WMoGe2, (11-20) film, about 10 Å thick by LDA => work function Φ 4.49 eV
Hf2IrPd (C2/m, monoclinic), (001) surface, film 6.6 angstroms in thickness by PBEsol => work function Φ 4.54 eV